At the RPBE level, Cu substituting for Al at the Σ3 (111)[1-10] symmetric tilt grain boundary in IrAl with the CsCl structure (solute concentration at the boundary of 1 atom/0.62 nm²) (remark: not checked against measurements) shows an E_seg at the most stable segregation site, relative to a substitutional site in bulk IrAl (negative if bound) of 0.61 eV.

According to r2SCAN, Cl substituting for Ir at the metastable form of the coincidence interface of IrAl(110) with O-terminated α-quartz SiO2(0001) (substituting for Ir 0.3 Å from the interface plane, towards the SiO2, one solute atom per 1.27 nm², matched at 10:6 surface cells, rotated by 0°, SiO2 strained by 1.4% and -0.6%) (remark: not checked against measurements; an idealized interface, with no sites tried inside the SiO2; the partner has distorted; the clean interface may be only metastable; the host has moments that may be an artifact; the solute relaxes over 1 Å off that site) has a segregation energy relative to a substitutional site in bulk IrAl (negative = favorable segregation) of -4.57 eV.

At the PBEsol level, S substituting for Al at the coincidence interface of IrAl(110) with Ta-terminated WC-type TaN(0001) (1.14 nm² of interface per solute atom, surface cell ratio 9:16, relative rotation 5.9°, residual TaN strain -0.4% / -4.2%) (remark: not checked against measurements; an idealized interface, with no sites tried inside the TaN) shows an E_seg at the most stable segregation site, relative to a substitutional site in bulk IrAl (negative if bound) of -1.99 eV.